Computed values

* Ca2Pt4AgGa3 (P-4m2), neutral Ca interstitial, 40-atom cell, from the pure elements: r²SCAN+SOC (remark: doubtful: it includes the strain energy of another functional's geometry) defect formation enthalpy ΔHf 1.3 eV
* Ta4W3Ru (Pmmm): r2SCAN meta-GGA cell parameter a 3.204 Å, cell parameter along the b axis 4.547 Å, cell length c 9.074 Å
* Cd3Ga (Cmcm, no. 63): DFT (PBEsol) volumetric mass density 8.174 g/cm^3, average nearest-neighbor distance 2.911 Å, cell parameter a 2.915 Å, cell parameter along the b axis 13.01 Å, cell length c 8.722 Å, avg. distance from Cd to its 12 NNs 3.122 Å
* Hf2ZrV2Se10 (C2/m, no. 12), 2D sheet, 2 layers: rVV10 D(E) averaged from about 0.2 eV below to about 0.2 eV above EF 0.479 states/eV per atom, maximum local spin moment 1.276 Bohr magnetons
* CsRbInBiI6 (R3): AM05 me* 0.18 m_0
* Ni5Pd3Cu4Sn4 (Pmmm, no. 47): MACE-MPA-0 (machine-learned potential) cell volume per atom 14 Å³/atom
* La3Ru2Zn9 (C2/m, no. 12), point defect Y_La (17-fold site), 1 in 6: PBEsol+DMFT largest long-lived d-shell local moment in the paramagnetic state 0.108 Bohr magnetons, maximum instantaneous local moment of a d shell 1.402 Bohr magnetons
* Rb2CdSbH(010) surface (P21/m, no. 11), 4.7 Å film: r²SCAN+SOC IP 2.6 eV
* ZrGaSe (P4/nmm, no. 129), point defect P_Se, 1 in 8: DFT (PBEsol) D(E) averaged from about 0.4 eV below to about 0.4 eV above EF 0.436 states/eV per atom
* BaRa2Al3Si3H3 (R3): HSE06+BSE optical transition energy (median) 2.938 eV
* Y7ScO12 (Pm, no. 6): DFT-LDA me* 0.72 m_0
* Ag5Al3 (R3m, no. 160), point defect Ga_Al (site 1 of 3), 1 in 12: AM05 D(E) averaged from about 0.4 eV below to about 0.4 eV above EF 0.281 states/eV per atom
* Ti3AlO (Cmcm), neutral Ti vacancy (15-fold site), 30-atom cell, from the pure elements: HSE06 hybrid DFT (remark: doubtful: it includes the strain energy of another functional's geometry) defect formation enthalpy ΔHf 2.3 eV
* In3NP2 (Cm), neutral In vacancy (site 4 of 6), 36-atom cell, from the pure elements: HSE06 hybrid DFT (remark: doubtful: it includes the strain energy of another functional's geometry) defect formation enthalpy ΔHf 3.0 eV
* Ba2Pd2Se3S (Pm, no. 6): r2SCAN meta-GGA me* 0.49 m_0
* YZr4N4 (I4/m, no. 87): HSE06 hybrid DFT D(E) averaged from about 0.4 eV below to about 0.4 eV above EF 0.278 states/eV per atom